Computed values

a shorted capacitor of polar (Pca21) Hf0.5Zr0.5O2 (111) between Ru(0001) electrodes, 6 cation planes thick, ordered alloy, hcp Ru strained to fit the film, abrupt single-domain model, polarization counted from cubic fluorite, with Mo in place of all the outermost cations and 1 O added for each outermost cation at its top interface, polarized away from the top interface, planes counted from the interface that the polarization points away from by r²SCAN+rVV10 (remark: not checked against measurements) → polar cation–anion offset (out of plane, cation plane no. 1) -0.09 angstrom, polar cation–anion offset (out of plane, cation plane no. 2) 0.14 angstrom, polar cation–anion offset (out of plane, cation plane no. 3) 0.14 angstrom, polar cation–anion offset (out of plane, cation plane no. 4) 0.14 angstrom, polar cation–anion offset (out of plane, cation plane no. 5) 0.14 angstrom, polar cation–anion offset (out of plane, cation plane no. 6) 0.19 angstrom